Calculations on ScSi₂TaO₈ [I-4m2] with SG4 yield a volume of 10.4 Å³/atom.
Calculations on Mg3NbSbO8 [R3m] with PBEsol yield a theoretical band gap of 1.99 eV.
Calculations on W₂Ti₂N₃ [I4/mmm] with PBEsol yield an average DOS within approximately ±0.2 eV of the Fermi level of 0.347 states/eV per atom, a shear modulus (VRH average) of 194.4 GPa, an isotropic Young's modulus in the Voigt–Reuss–Hill (VRH) scheme of 487.6 GPa, a single-crystal elastic constant C11 of 702.6 GPa, a single-crystal elastic constant C12 of 106.9 GPa and a single-crystal elastic constant C13 of 147.9 GPa.
With PBEsol, we obtain for CdZn₃SSe₂Te [P1] (under uniaxial strain of +0.8% in the [001] direction) a volume of 24.2 Å³/atom.
Calculations on MgHgS2 [R-3m] with WC yield a theoretical band gap of 1.42 eV.
With PET-MAD-S 1.6 (machine-learned potential), we obtain for Mg6BeSe3Te4 [R3m] a volume of 28.9 Å³/atom.
Calculations on NiSrP [P-6m2] with PBEsol+DMFT yield a max. long-lived d moment (PM state) of 0.118 μB, a maximum short-time (τ = 0) d-shell moment of 0.959 μB and a ratio of the quasiparticle effective mass to the band mass of 1.402.
Calculations on zinc-blende CaO with PBEsol yield a relative energy (rocksalt phase = 0) of 224.8 meV/atom.
With PBEsol, we obtain for Al₄InSb₅ [I-4] (remark: doubtful) an average ε∞ of 12.77 and a n_avg (long-wavelength limit, mean over directions) of 3.574.
With TM, we obtain for Ca3Hf2PbO9 [P-3m1] a CBM effective mass of 0.43 m₀.
With r2SCAN+D3(BJ), we obtain for Sr₂TeBrCl [P3m1] a volume of 33.4 Å³/atom.
With WC, we obtain for MgZnRh₂ [P4/mmm] a theoretical band gap of 0.00 eV.
With r2SCAN+rVV10, we obtain for IrPt2Al2 [P-3m1] (at 20 GPa) an average DOS within approximately ±0.2 eV of the Fermi level of 0.203 states/eV per atom.
Calculations on AlBN₂ [Pmn2₁] (biaxial ε∥ = +2%, (100) plane) with DD-RSH-CAM yield a theoretical direct gap Eg,dir of 6.841 eV.
With r2SCAN, we obtain for InRu₂Y₃ [P4/mmm] (remark: without LO-TO splitting) a maximum zone-center phonon frequency (no LO-TO splitting) of 215 1/cm.
With SCAN+rVV10, we obtain for HfSe₂ [R-3m] (biaxial ε∥ = +1.5%, (0001) plane) a strain energy Es of 4.851 meV/atom and an average in-plane stress (tensile positive) of 2.059 GPa.